DFT results

| compound | symmetry | functional | SnO2–TiO2 mixing energy (P42/mnm endmembers as reference) [meV per atom] |
|---|---|---|---|
| tetragonal TiSnO4 | I4_1md | MS-B86bl | 39.24 |